At the r²SCAN+rVV10 level, a tetragonal P4mm BaTiO3(001) ferroelectric capacitor with Pt(001) electrodes under short-circuit boundary conditions (BaO-ended film 17 cation planes thick, -3% biaxial strain, fcc Pt electrodes in-plane matched to the film, abrupt single-domain, plane numbering increasing along P) (remark: not checked against measurements) shows a layer-resolved density of states at E_F for cation layer 13 of 1.2e-06 per eV per cation, a layer-resolved density of states at E_F for cation layer 14 of 0.00030 per eV per cation, a layer-resolved density of states at E_F for cation layer 15 of 0.00012 per eV per cation, a layer-resolved density of states at E_F for cation layer 16 of 0.0057 per eV per cation and a layer-resolved density of states at E_F for cation layer 17 of 0.020 per eV per cation.

According to r²SCAN+rVV10, a shorted capacitor of tetragonal (P4mm) PbZr0.5Ti0.5O3 (001) between Pd(001) electrodes (16 cation planes thick, ending in (Zr,Ti)O2 below and PbO above, ordered alloy, fcc Pd strained to fit the film, single domain, polarized toward the top interface, planes counted from the interface that the polarization points away from) (remark: not checked against measurements) has a layer-resolved density of states at E_F for cation layer 13 of 0.00075 per eV per cation, a layer-resolved density of states at E_F for cation layer 14 of 0.0062 per eV per cation, a layer-resolved density of states at E_F for cation layer 15 of 0.014 per eV per cation and a layer-resolved density of states at E_F for cation layer 16 of 0.14 per eV per cation.

According to r²SCAN+rVV10, a tetragonal P4mm KNbO3(001) slab between two Ir-terminated IrAl(001) contacts held at the same potential (NbO2-terminated bottom, KO-terminated top, 16 cation monolayers, CsCl-prototype IrAl electrodes strained to match the film, abrupt single-domain supercell, polarization pointing toward the top electrode, plane 1 at the interface the polarization points away from) (remark: not checked against measurements; the electrode is strained by up to 6.1%) has a layer-resolved density of states at E_F for cation layer 13 of 0.065 per eV per cation, a layer-resolved density of states at E_F for cation layer 14 of 0.0031 per eV per cation, a layer-resolved density of states at E_F for cation layer 15 of 0.40 per eV per cation and a layer-resolved density of states at E_F for cation layer 16 of 0.15 per eV per cation.

According to r²SCAN+rVV10, a tetragonal P4mm BaTiO3(001) ferroelectric capacitor with V(001) electrodes under short-circuit boundary conditions (17 cation planes thick, ending in BaO, bcc V strained to fit the film, started as one domain, polarity named as it started, planes counted from the interface that the polarization points away from) (remark: not checked against measurements; the electrode is strained by up to 5.9%; the film split into two opposed domains, so its polarization and field are only means) has a layer-resolved density of states at E_F for cation layer 13 of 0.011 per eV per cation, a layer-resolved density of states at E_F for cation layer 14 of 0.74 per eV per cation, a layer-resolved density of states at E_F for cation layer 15 of 0.0081 per eV per cation, a layer-resolved density of states at E_F for cation layer 16 of 0.58 per eV per cation and a layer-resolved density of states at E_F for cation layer 17 of 0.033 per eV per cation.

At the r²SCAN+rVV10 level, a tetragonal P4mm KNbO3(001) ferroelectric capacitor with Au(001) electrodes under short-circuit boundary conditions (16 cation planes thick, NbO2 bottom and KO top terminations, fcc Au coherently strained to the film, atomically sharp monodomain model, upward polarization (toward the top interface), layer index counted from the interface P points away from) (remark: not checked against measurements) shows a layer-resolved density of states at E_F for cation layer 13 of 0.0010 per eV per cation, a layer-resolved density of states at E_F for cation layer 14 of 3.9e-05 per eV per cation, a layer-resolved density of states at E_F for cation layer 15 of 0.013 per eV per cation and a layer-resolved density of states at E_F for cation layer 16 of 0.015 per eV per cation.